## a-InGaZnO<sub>4</sub> (cooling rate 270 K/ps), Ga atom (bonded to 5 O; 3.64 Å from the defect) at an O vacancy holding two H (charge +2; as one H on metal and a hydroxyl; the missing O was bonded to 2 Ga and 1 Zn; nearest metals Ga at 1.8 Å, Zn at 1.9 Å, Ga at 2.4 Å, In at 2.8 Å and Zn at 3.6 Å)
HSE06 on r2SCAN geometries results
remark: such values missed their lab check; a learned potential made the glass; includes a lasting rearrangement of the glass; the sign means little, as η is near 1
⁷¹Ga NMR quadrupolar coupling parameter C_Q: -21.0 MHz